Computed values

Ti4N4SO (space group Cm)
functional: DFT-LDA
average electron effective mass: 1.05 mₑ

Ba₂SrMnSO₅ (space group I4mm, #107)
functional: DFT (PBEsol)
atomic volume: 17.4 Å³/atom

CoO₂ (space group R3̄m, #166)
functional: rVV10
electronic DOS in a window of about ±0.2 eV centered on the Fermi energy: 0.845 states/eV per atom
average Fermi velocity: 1.506 10⁵ m/s
DOS spin polarization near E_F: -63.85 %
maximum atom-resolved spin moment: 0.662 Bohr magnetons

Hg5Zn3Te8 (space group P1), neutral Te vacancy (site 4 of 8), 32-atom cell
functional: HSE06 hybrid DFT
calculated widest DOS gap near the Fermi level E_F: 1.070 eV
calculated occupied-unoccupied gap: 1.070 eV

TiTaCN (space group R3m, #160), neutral B interstitial, 28-atom cell, from the pure elements
functional: DFT (PBEsol)
E_form: 3.51 eV

Ba₂TaS₂Se₂(100) surface (space group I4/mmm, #139), 11.9 Å film
functional: r2SCAN+SOC
electronic DOS in a window of about ±0.2 eV centered on the Fermi energy: 0.393 states/eV per atom

Co₆PdNi(112̄0) surface (space group P3m1, #156), 5.0 Å film
functional: r2SCAN+rVV10
remark: doubtful
DOS spin polarization near E_F: -72.94 %

Zr2InAl (space group I-4m2), (100) surface, 6.2 Å film
functional: HSE06 hybrid DFT
remark: doubtful: it includes the strain energy of another functional's geometry
surface energy: 1.75 J m-2

L11 PdAg, neutral Ag-on-Pd antisite defect, 32-atom cell
functional: r2SCAN+D3(BJ)-ATM+SOC
electronic DOS in a window of about ±0.4 eV centered on the Fermi energy: 0.422 states/eV per atom

GeCu2O4 (space group C2/c), B substituting for Ge, 1 in 4
functional: r2SCAN meta-GGA
remark: doubtful
total spin magnetic moment of the cell: 0.108 Bohr magnetons
maximum atom-resolved spin moment: 0.607 Bohr magnetons

YMnB₄ (space group Pbam, #55), Ni-for-Mn substitution, 1 in 8
functional: HSE06 hybrid DFT
remark: doubtful: the cells may be in different spin or electronic states, so their differences needn't come from the stated change
electronic DOS in a window of about ±0.4 eV centered on the Fermi energy: 0.122 states/eV per atom
DOS spin polarization near E_F: 44.66 %
total spin magnetic moment of the cell: 10.8 Bohr magnetons
maximum atom-resolved spin moment: 2.861 Bohr magnetons

Sc₃GaO (space group Pmmm, #47)
functional: DFT (PBEsol)
atomic volume: 16.3 Å³/atom

Fr₂TlAlF₆ (space group Fm3̄m, #225)
functional: DFT (PBEsol)
lowest zone-center optical phonon frequency (negative if imaginary): 49.88 cm-1

HfZr₄C₄N(110) surface (space group I4/mmm, #139), 7.0 Å film
functional: MACE-MPA-0 (machine-learned potential)
surface energy: 1.97 J m-2

La₄PdAg₃(110) surface (space group P4/mmm, #123), 13.2 Å film
functional: AM05
remark: doubtful
electronic DOS in a window of about ±0.2 eV centered on the Fermi energy: 1.047 states/eV per atom

Y₂IrNiB₂N₂ (space group P4̄m2, #115), neutral vacancy on the Ir sublattice, 32-atom cell
functional: r2SCAN meta-GGA
electronic DOS in a window of about ±0.4 eV centered on the Fermi energy: 0.291 states/eV per atom

CaSiN2 (space group Pna21), Ge substituting for N (site 2 of 2), 1 in 16
functional: DD-PBE0
remark: doubtful
calculated widest DOS gap near the Fermi level E_F: 1.954 eV
lab value: undoped CaSiN2 (orthorhombic, Pbca): optical gap = 4.16 eV (powder, diffuse reflection spectrum)

Zr₂In₉ (space group P3̄m1, #164), Ta-for-Zr substitution, 1 in 6
functional: HSE06 hybrid DFT
electronic DOS in a window of about ±0.4 eV centered on the Fermi energy: 0.352 states/eV per atom

Cd₂Hg₂SSe₃ (space group R3m, #160), Br-for-Se substitution (next to 3 Cd and 1 Hg), 1 in 12
functional: PET-OMAD-S (machine-learned potential)
substitution energy E_sub: -0.31 eV

Fe3CoNi (space group P4mm), (110) surface, 3.5 Å film
functional: HISS
electronic DOS in a window of about ±0.2 eV centered on the Fermi energy: 0.120 states/eV per atom
maximum atom-resolved spin moment: 3.358 Bohr magnetons

KAuTe₂(100) surface (space group P4/mbm, #127), 16.1 Å film
functional: HSE06 hybrid DFT
average distance from each atom to its closest neighbor: 2.919 angstrom
slab thickness d between the centres of the outermost atoms: 15.17 angstrom
min. internuclear distance: 2.656 angstrom

Hf₁₀Pd₅Pt (space group Cm, #8), far pair
functional: SevenNet-0 (machine-learned potential)
E_int of the pair (< 0 for attraction): -0.053 eV

CsCuF₃ (space group P4/mbm, #127)
functional: PBEsol+DMFT
largest long-lived d-shell local moment in the paramagnetic state: 0.964 Bohr magnetons
highest instantaneous on-site magnetic moment of the d electrons: 0.986 Bohr magnetons

ZnSn₃O₄, isolated sheet
functional: DFT (PBEsol)
unit-cell parameter a: 3.843 angstrom
average distance from each atom to its closest neighbor: 2.147 angstrom
z_max − z_min of the atomic positions: 6.769 angstrom
mean separation ⟨d⟩ between zinc and its 4 closest neighbors: 1.999 angstrom